{"formula": "wurtzite GaN with Lu on 33.3% of the cation sites", "case": "(0001) film at +2% biaxial strain, one quasi-random Ga32Lu16N48 cell, single domain", "xc": "r2SCAN meta-GGA", "remark": "the same calculation in r2SCAN+rVV10 missed its lab check", "piezoelectric constant d33,f of a clamped film (along its normal) [pm/V]": 11.29}
{"formula": "polar orthorhombic (Pca21) ZrO2 with Al on 12.5% of the cation sites and compensating vacancies on 3.12% of the O sites, with the dopants clustered on neighbouring sites", "case": "stress-free, Zr28Al4O62 cell, single domain, axis 1 the long one and 3 along the polarization as counted from fluorite", "xc": "r²SCAN+rVV10", "remark": "not checked against measurements", "piezoelectric constant d33,f of a clamped film (along c) [pm/V]": -9.71}